Computed values

r2SCAN+rVV10 predicts that LiSrN in Pnma has a minimum optical phonon frequency at q = 0 of 66 cm⁻¹ and a maximum zone-center phonon frequency with LO-TO splitting of 597 cm⁻¹.

DFT (r2SCAN) gives orthorhombic Sr2Ba in Immm a theoretical energy band gap of 0.00 eV.

DFT (r2SCAN) gives monoclinic Zr3Th2Si4 in P21/c a theoretical density of 7.42 g cm⁻³, an energy relative to the most stable decomposition products of -46 meV atom⁻¹, an E_coh per atom of 6.20 eV per atom and a N(E_F) of 0.66 per eV per atom.

r2SCAN+rVV10 gives rhombohedral BaCN2 (barium cyanamide) in R-3m a net spin moment of 0.00 μ_B/atom.

RPBE predicts that a (0001)-oriented surface of hexagonal ordered Hf0.5Zr0.5 in P-6m2 has a RPBE energy barrier for dissociative chemisorption of N2(g) of 0.02 eV, a RPBE energy barrier for N2 dissociation from the molecularly adsorbed state of 0.77 eV, a RPBE molecular adsorption energy of N2 of -2.83 eV and an E_ads(dissociated N2, adjacent fragments, RPBE) of -4.99 eV.

r2SCAN+rVV10 gives orthorhombic Cu2CaNaO4 in Amm2 an E_form of -1.56 eV per atom.

DFT (r2SCAN) gives tetragonal BiTl2AuBa in I4mm a theoretical density of 9.93 g cm⁻³, an E_coh per atom of 2.88 eV per atom and a N(E_F) of 0.263 per eV per atom.

DFT (r2SCAN) gives Nb2MoSn in P42/mmc an E_form of -0.19 eV per atom.

DFT (PBE) gives tetragonal ZrAsS in P4/nmm a theoretical density of 5.93 g cm⁻³, an energy relative to the most stable decomposition products of 88 meV atom⁻¹, an E_coh per atom of 5.20 eV per atom and a N(E_F) of 0.44 per eV per atom.

DFT (PBE) gives rhombohedral AlZnPS in R3m a theoretical energy band gap of 2.02 eV.

r2SCAN+rVV10 with independent particles and HSE06's gap, at 589 nm gives PbBrCl3 in P-1 (gap: HSE06, wavelength: 589, thickness: 500) an index of refraction at λ = 589 nm (if hν is below the direct bandgap) of 2.25 and a Δn at 589 nm (for hν < direct E_g) of 0.782.

DFT (r2SCAN) gives hexagonal PdLi3H4 in P-6m2 a theoretical density of 3.19 g cm⁻³, an energy relative to the most stable decomposition products of 83 meV atom⁻¹, an E_coh per atom of 2.62 eV per atom and a N(E_F) of 0.05 per eV per atom.